Calculated properties

* polar orthorhombic (Pca21) Hf0.5Zr0.5O2 with Sn on 6.25% of the cation sites, (111) film at -2% biaxial strain, one quasi-random Hf15Zr15Sn2O64 cell: r²SCAN+rVV10 mean Bader net atomic charge on tin 2.62 e, mean Bader net atomic charge on hafnium 2.73 e, mean Bader net atomic charge on zirconium 2.69 e, mean Bader net atomic charge on oxygen -1.35 e